RPBE on r2SCAN geometries predicts that one impact of a neutral 6.8 eV Xe atom on Pt(111) without adsorbates (θi = 45° from the normal, impact parameters b1 = 1.40 Å and b2 = 1.12 Å (both top-layer Pt), Ts = 0 K, at F_max on the projectile) (remark: not checked against measurements; one trajectory, not a mean) has a potential energy referenced to the undisturbed surface and a distant projectile of 3.59 eV.

DFT-r2SCAN gives one impact of a neutral 15 eV Ar atom on clean (-111) surface of monoclinic HfO2 (incident along the normal, aimed at a point 0.1 Å from the highest Hf atom, on a line that passes 1.69 Å from O at the top and 0.10 Å from Hf 0.9 Å below the top, slab at 0 K, at the moment of the greatest force on the projectile) (remark: not checked against measurements; one trajectory, not a mean) a potential energy referenced to the undisturbed surface and a distant projectile of 12.52 eV.

r2SCAN+rVV10 on r2SCAN geometries predicts that one impact of a neutral 8 eV He atom on W(100) without adsorbates (incident along the normal, on a line that passes 0.42 Å from W at the top and 1.76 Å from W 1.5 Å below the top, slab at 0 K, at the moment of the greatest force on the projectile) (remark: not checked against measurements; one trajectory, not a mean) has a potential energy referenced to the undisturbed surface and a distant projectile of 7.30 eV.

PBEsol on r2SCAN geometries gives one impact of a neutral 48 eV Ar atom on graphite(0001) (incident along the normal, aimed at a point 0.1 Å from the middle of the widest gap between the top atoms, on a line that passes 1.32 Å from C at the top and 1.36 Å from C at the top, slab at 0 K, at the moment of the greatest force on the projectile) (remark: not checked against measurements; one trajectory, not a mean) a potential energy referenced to the undisturbed surface and a distant projectile of 20.60 eV.

PBEsol on r2SCAN geometries gives one impact of a neutral 35 eV Ar atom on (2×1)-reconstructed silicon (100) surface with one chlorine atom bonded to each dimer atom (incident along the normal, aimed at a point 0.1 Å from the highest Si atom, on a line that passes 0.75 Å from Cl 1.9 Å above the top and 0.10 Å from Si at the top, slab at 0 K, at the moment of the greatest force on the projectile) (remark: not checked against measurements; one trajectory, not a mean) a potential energy referenced to the undisturbed surface and a distant projectile of 13.43 eV.

r2SCAN+rVV10 on r2SCAN geometries gives one impact of a neutral 25 eV Ar atom on slab of Si0.5Ge0.5(100)-(2×1) with one Cl at each end of every surface dimer (incident along the normal, on a line that passes 0.53 Å from Cl 2.0 Å above the top and 1.22 Å from Ge at the top, slab at 0 K, at the moment of the greatest force on the projectile) (remark: not checked against measurements; one trajectory, not a mean) a potential energy referenced to the undisturbed surface and a distant projectile of 12.51 eV.

PBEsol on r2SCAN geometries predicts that one impact of a neutral 15 eV Ar atom on rearranged form of amorphous SiO2 with F (incident along the normal, aimed at a point 0.1 Å from the middle of the widest gap between the top atoms, on a line that passes 1.84 Å from F 0.5 Å below the top and 1.56 Å from O 1.2 Å below the top, slab at 0 K, at the moment of the greatest force on the projectile) (remark: not checked against measurements; one trajectory, not a mean; a learned potential made the glass) has a potential energy referenced to the undisturbed surface and a distant projectile of 7.24 eV.

r2SCAN+rVV10 on r2SCAN geometries gives one impact of a neutral 25 eV Cl atom on Ru(0001) without adsorbates (normal impact on a slab at 0 K, aimed 0.1 Å away from the topmost Ru, with a top Ru atom 0.10 Å off the incident axis and another Ru, 2.0 Å deep, 1.48 Å off it, taken when the force acting on the projectile is strongest) (remark: not checked against measurements; one trajectory, not a mean) a potential energy referenced to the undisturbed surface and a distant projectile of 18.23 eV.

RPBE on r2SCAN geometries predicts that one impact of a neutral 25 eV Ar atom on initially bare Cu(111), after adding 9.1 Cl per nm² (incident along the normal, on a line that passes 0.30 Å from Cu 0.5 Å below the top and 1.30 Å from Cu 2.5 Å below the top, slab at 0 K, at the moment of the greatest force on the projectile) (remark: not checked against measurements; one trajectory, not a mean) has a potential energy referenced to the undisturbed surface and a distant projectile of 17.40 eV.